| Crystal | Symmetry | System | Functional | Remark | Result |
|---|---|---|---|---|---|
| Pd3V2S8 | P-3m1 | freestanding sheet, 2 monolayers | r²SCAN+D3(BJ) | - | cleaving energy 0.48 J/m^2 |
| Pd2Bi | Cmc21 | (110) surface, 10.1 Å film | HSE03 | doubtful: it includes the strain energy of another functional's geometry | γ_surf 0.68 J/m^2 |
| Ca2Rh3CuSb4 | C222 | Hf_Ca, on 1 of 6 sublattice sites | v2-sregTM | - | average DOS within approximately ±0.4 eV of the Fermi level 0.517 states/eV per atom |
| Rb2Na3Br5 | C2/m | (010) surface, thickness t = 8.9 Å | r²SCAN+D3(BJ)-ATM | - | electron affinity 1.56 eV |
| Sc3RuGa2Al2Zn | Amm2 | - | DFT (r2SCAN) | - | E_form -0.65 eV atom⁻¹ |
| TaW2MoN4 | P-6m2 | (11-20) surface, 5.7 Å film | DFT (r2SCAN) | - | γ_surf 2.48 J/m^2 |
| Pt3Pd3GeSi2 | P3 | Ge_Pt⁰, pure-element reservoirs, 27-atom supercell | hybrid DFT (HSE06) | doubtful: it includes the strain energy of another functional's geometry | ΔE_f 3.18 eV |
| W2Mo4C5Si | P3m1 | neutral W-on-Mo antisite (site 4 of 4), 48-atom cell, from the pure elements | DFT-PBEsol | - | ΔE_f -0.05 eV |
| Cu2GeTe3 | Cc | H_i⁰, calculated in a cell of 36 atoms | HISS | - | average DOS within approximately ±0.4 eV of the Fermi level 0.185 states/eV per atom |
| Ca2Pd2In3 | C2/m | - | DFT-PBEsol | - | atomic volume 22.3 Å^3/atom |
| ZnCuMo2O8 | P-1 | - | MACE-MPA-0 (machine-learned potential) | - | atomic volume 12.4 Å^3/atom |
| Sc7Cl12 | R-3 | Zr_Sc (6-fold site), on 1 of 14 sublattice sites | DFT (r2SCAN) | - | unit cell dimension a 12.98 Å; length of lattice vector c 8.663 Å; average nearest-neighbor distance at the 6-coordinate dopant site 2.620 Å; atomic volume change ΔΩ/Ω_0 -0.453 % |
| Cs6KNaS4 | I-42m | - | r²SCAN+D4 | doubtful: it includes the strain energy of another functional's geometry | E_form -1.19 eV atom⁻¹ |
| Ba2SrCaO4 | P2/m | neutral Ca vacancy, 32-atom cell | hybrid DFT (HSE06) | - | calculated maximum bandgap in the neighbourhood of the Fermi energy 2.953 eV; calculated E_LUMO − E_HOMO 0.000 eV; total spin moment m_s of the cell 2 Bohr magnetons; maximum local spin moment 0.460 Bohr magnetons |
| Mg2IrInO6 | R3 | Fe_Ir, on 1 of 4 sublattice sites | DFT-PBEsol | not the ground state; doubtful: the cell isn't fully relaxed | total spin moment m_s of the cell 9 Bohr magnetons; maximum local spin moment 2.157 Bohr magnetons |
| Zr2Zn3Al3 | Pmmm | Zn_Zr⁰, pure-element reservoirs, 32-atom supercell | r²SCAN+SOC | - | ΔE_f 3.28 eV |